{"formula": "MoCo3", "sg": "P63/mmc", "case": "on the lattice of MoRh3", "xc": "DFT-r2SCAN", "remark": "doubtful", "lowest optical phonon at the zone centre (negative if imaginary) [cm⁻¹]": -107.1}
{"formula": "LaZnSi", "sg": "P-6m2", "case": "+3% biaxial strain in the (0001) plane, other dimensions held", "xc": "DFT-HSE06", "lowest optical phonon at the zone centre (negative if imaginary) [cm⁻¹]": 106.1}
{"formula": "In2GaAsSb2", "sg": "P-4m2", "xc": "DFT-r2SCAN", "lowest optical phonon at the zone centre (negative if imaginary) [cm⁻¹]": 34.56}
{"formula": "Ag2LiInBr2Cl4", "sg": "P1, triclinic", "case": "in the Na2LiInBr2Cl4 lattice", "xc": "DFT-r2SCAN", "lowest optical phonon at the zone centre (negative if imaginary) [cm⁻¹]": 30.78, "mean electronic relative permittivity": 3.454, "long-wavelength refractive index (mean over directions)": 1.858}
{"formula": "Rb2CuAuC4", "sg": "Pmmm, orthorhombic", "case": "P = 1 GPa", "xc": "MACE-MPA-0 (machine-learned potential)", "lowest optical phonon at the zone centre (negative if imaginary) [cm⁻¹]": 32.65}
{"formula": "Ta2MoPd", "sg": "P4/mmm, tetragonal", "xc": "BEEF-vdW", "lowest optical phonon at the zone centre (negative if imaginary) [cm⁻¹]": 101.5}
{"formula": "CuAuSn8", "sg": "C222, orthorhombic", "xc": "SevenNet-l3i5 (machine-learned potential)", "lowest optical phonon at the zone centre (negative if imaginary) [cm⁻¹]": 28.53}
{"formula": "PrOF", "sg": "P4/nmm, tetragonal", "xc": "DFT-PBEsol", "lowest optical phonon at the zone centre (negative if imaginary) [cm⁻¹]": 95.03}
{"formula": "PbSn5Se6", "sg": "C2/m, monoclinic", "case": "[001], [010] shear strain component = +1.2%", "xc": "PET-OMat-S (machine-learned potential)", "lowest optical phonon at the zone centre (negative if imaginary) [cm⁻¹]": -39.27}
{"formula": "SrOBr", "sg": "C2/m, monoclinic", "xc": "MACE-MPA-0+D3(BJ) (machine-learned potential)", "lowest optical phonon at the zone centre (negative if imaginary) [cm⁻¹]": 63.48}
{"formula": "Ti2SiSb3", "sg": "P-4m2, tetragonal", "xc": "DFT-PBEsol", "lowest optical phonon at the zone centre (negative if imaginary) [cm⁻¹]": 93.08, "resistivity from phonons at 300 K (in the basal plane) [μΩ cm]": 25.23, "resistivity from phonons at 300 K (along c) [μΩ cm]": 125.5, "electron-phonon coupling constant λ": 0.270, "electrons' mean free path at 300 K [nm]": 7.869}
{"formula": "barium hexafluoropalladate", "sg": "Fm-3m, cubic", "xc": "DFT-PBEsol", "lowest optical phonon at the zone centre (negative if imaginary) [cm⁻¹]": -26.98, "mean electronic relative permittivity": 2.334, "long-wavelength refractive index (mean over directions)": 1.528, "birefringence (extraordinary less ordinary index)": 0.000}
{"formula": "MgTiTeO6", "sg": "P312, trigonal", "xc": "DFT-r2SCAN", "lowest optical phonon at the zone centre (negative if imaginary) [cm⁻¹]": 89.88}
{"formula": "YScCTe", "sg": "P63mc, hexagonal", "xc": "DFT-HSE06", "lowest optical phonon at the zone centre (negative if imaginary) [cm⁻¹]": 76.84}
{"formula": "Au3Cu2In", "sg": "P-6m2", "xc": "DFT-r2SCAN", "lowest optical phonon at the zone centre (negative if imaginary) [cm⁻¹]": 32.70}
{"formula": "SrGaAs", "sg": "P3m1", "xc": "BEEF-vdW", "lowest optical phonon at the zone centre (negative if imaginary) [cm⁻¹]": 109.6}